Computed values

| compound | space group | theory | r2SCAN high-frequency relative permittivity |
|---|---|---|---|
| Cs₂HgCl₄ | Pnma, no. 62 | r2SCAN meta-GGA | 2.82 |
| K₂S₂O₇ | C2/c, no. 15 | r2SCAN meta-GGA | 2.26 |
| Ba₈Sr₇Hg(O₂)₁₆ | P1, no. 1 | r2SCAN meta-GGA | 3.41 |
| Na₂HgTe | Fm3̄m, no. 225 | r2SCAN meta-GGA | 8.86 |
| ZrSn2S6 | P-31m | r2SCAN meta-GGA | 7.44 |
| GeSi₃C₄ | P6₃mc, no. 186 | r2SCAN meta-GGA | 6.85 |
| LiYMgBN3 | P3m1 | r2SCAN meta-GGA | 4.66 |
| LiTlAgInSe4 | I-4 | r2SCAN meta-GGA | 7.88 |
| K₂ZnZrSeS₃ | Cm, no. 8 | r2SCAN meta-GGA | 5.44 |
| HgIn₂Ge₂Si₃As₄ | Cc, no. 9 | r2SCAN meta-GGA | 15.20 |
| Mg2Zn2Ta2O9 | P-3c1 | r2SCAN meta-GGA | 4.09 |
| CdBe₄Te₅ | C2, no. 5 | r2SCAN meta-GGA | 7.13 |
| Na4Zn3S5 | Pnma | r2SCAN meta-GGA | 4.46 |
| Pb₂CdS₃ | P2₁/m, no. 11 | r2SCAN meta-GGA | 11.52 |
| Te₁₆O₃₃ | P1, no. 1 | r2SCAN meta-GGA | 4.79 |
| LiAg₃Ta₄O₁₂ | R3c, no. 161 | r2SCAN meta-GGA | 5.43 |